DFT results

transition-state theory on optB88-vdW//r2SCAN+rVV10 predicts that aniline adsorbed on α-cristobalite SiO₂(101) with 4.9 Q³ silanols per nm² (in-plane cell area 1.63 nm², pressure of the gas 10 Pa) (remark: not checked against measurements) has a log10 of the equilibrium fractional coverage by the intact molecule at 250 °C, ignoring reactions of -5.1.
rev-vdW-DF2 gives the reaction Ru(C2H5)Cp(CO)2(g) + 5/2 N2H4(g) → Ru(s) + C2H4(g) + 5 HCN(g) + 2 CO(g) + 11/2 H2(g) (remark: this method missed its lab check, putting depositions too far uphill) a ΔEel for the reaction of 7.97 eV, a free energy of reaction, ΔGr, at 200 °C and a partial pressure of 1 bar for each gas of -0.53 eV, a free energy of reaction, ΔGr, at 300 °C and a partial pressure of 1 bar for each gas of -1.94 eV and a free energy of reaction, ΔGr, at 400 °C and a partial pressure of 1 bar for each gas of -3.37 eV.
HSE06 hybrid DFT gives amorphous InGaZnO₄ containing an H_i defect (6-site average, 2 In and 1 Ga neighboring the hydroxyl O, EF = EC, ½H₂ reference) (remark: a learned potential made the glass; not checked against measurements) an energy of formation for charge state +1 of -0.47 eV.
r2SCAN+rVV10 predicts that zincblende AlN with 8.33% of the cations replaced by Mg and 8.33% of the anions by O (stress-free, Al₄₄Mg₄N₄₄O₄ SQS supercell, one configuration) (remark: not checked against measurements) has an energy relative to the wurtzite phase of 43.5 meV per formula unit.